DFT results

PET-MAD-S 1.6 (machine-learned potential) run on La₄Si₃ (I4̄3d, No. 220) finished: ΔHf = -0.77 eV atom⁻¹
r²SCAN run on HfMo₃V₈ (P3m1, No. 156), Va(Mo)⁰ (next to 4 Mo and 12 V), 36-atom cell finished: average outward breathing displacement of the defect's nearest neighbours = 0.008 Å, largest atomic shift in the host crystal = 0.081 Å